Calculated properties

Calculations on LaBiAl$_2$O$_6$ (space group I$\bar{4}$2m) with AM05 yield a conduction-band effective mass of 0.30 m0.